Q: What does HSE06 give for V_O with added H near the a-HfO2/a-In2O3 interface (0.0 Å into the amorphous HfO2 from interface 1) (remark: one site in one model; the defect moves or rebonds away from this site; a lower structure may be missing; the passivant doesn't stay bonded at the defect; its depth differs with its charge; not checked against measurements)?
A: The passivation reaction energy (negative if exothermic) exchanging atoms with H2 molecules (Fermi level at mid-gap of amorphous In2O3) is -1.94 eV.

Q: What does PBEsol on HSE06 geometries give for the Nb_Zr–F_i center in monoclinic ZrO2 (charge +1, spin 1/2, about C1 symmetry, nucleus: Zr with 7 O at 2.07 to 2.26 Å, 2.2 Å from the atom with the most spin) (remark: a lower, rearranged state exists; the isotropic part is numerically unsure by about 3 MHz; the isotropic part lacks core polarization)?
A: The isotropic ⁹¹Zr hyperfine coupling a is 8.10 MHz.